We ran vdW-DF2 on GeH4 adsorbate on the clean (0001) surface of cobalt (coverage 1.19 per nm², reacted: split into GeH (on Co) and 3 × H (on Co), 3 Ge-H bonds opened) and found that its shortest adsorbate–surface Ge–Co distance is 2.36 angstrom.